Calculated properties

Ag2Ga3Sr (space group P6/mmm) by rMGGAC -> mean density of states in a window of roughly ±0.2 eV centred on EF 0.265 states/eV per atom
Co6MoTi (space group P-6m2) by r2SCAN -> mean density of states in a window of roughly ±0.2 eV centred on EF 0.799 states/eV per atom
Ag5Pd4 (space group C2/m), biaxially strained by +1.5% in the (001) plane by PBEsol -> mean density of states in a window of roughly ±0.2 eV centred on EF 0.383 states/eV per atom, strain energy Es 3.784 meV per atom, mean in-plane normal stress in the tension-positive convention 2.494 GPa
Ir3Mo (space group P63/mmc) by PBEsol (remark: doubtful) -> mean density of states in a window of roughly ±0.2 eV centred on EF 0.653 states/eV per atom
TaNbW2 (space group Pmmm), -1.5% biaxial strain in the (001) plane by PBEsol -> mean density of states in a window of roughly ±0.2 eV centred on EF 0.635 states/eV per atom, mean carrier speed at the Fermi energy 7.349 10⁵ m/s, strain energy Es 8.965 meV per atom, mean in-plane normal stress in the tension-positive convention -5.907 GPa
manganese aluminum (space group P4/mmm), uniaxial strain ∥ [001]: -2.25%, transverse dimensions constant by LDA -> mean density of states in a window of roughly ±0.2 eV centred on EF 0.713 states/eV per atom, mean carrier speed at the Fermi energy 3.892 10⁵ m/s, DOS spin polarization near EF -35.19 %, maximum site-projected spin moment 1.935 μB, strain energy Es 2.962 meV per atom, uniaxial stress (+ tensile, − compressive) -3.305 GPa; vs lab value: unstrained MnAl (τ, P4/mmm): ordered moment 1.94 μB (for Mn)
Fe3MnNiPt (space group Pm) by vdW-DF2 -> mean density of states in a window of roughly ±0.2 eV centred on EF 1.174 states/eV per atom, DOS spin polarization near EF 12.52 %, maximum site-projected spin moment 2.595 μB
MgOs2Ta (space group P4/mmm) by r2SCAN -> mean density of states in a window of roughly ±0.2 eV centred on EF 0.642 states/eV per atom, mean carrier speed at the Fermi energy 4.392 10⁵ m/s
TiNi2Pt (space group P4/mmm), +1.5% biaxial strain in the (001) plane by optB88-vdW (remark: doubtful: the average over energy may be far from the value at the Fermi level itself, and can even change the other way) -> mean density of states in a window of roughly ±0.2 eV centred on EF 0.482 states/eV per atom
InScPt2Ga2 (space group P-3m1) by HSE06 -> mean density of states in a window of roughly ±0.2 eV centred on EF 0.326 states/eV per atom
Bi2Hf6Sn (space group P-62m) by r2SCAN -> mean density of states in a window of roughly ±0.2 eV centred on EF 0.361 states/eV per atom
Fe5Co2Pt (space group R3m), +3% biaxial strain in the (0001) plane by r2SCAN -> mean density of states in a window of roughly ±0.2 eV centred on EF 0.582 states/eV per atom, DOS spin polarization near EF -51.48 %, maximum site-projected spin moment 3.126 μB, strain energy Es 25.62 meV per atom, mean in-plane normal stress in the tension-positive convention 10.82 GPa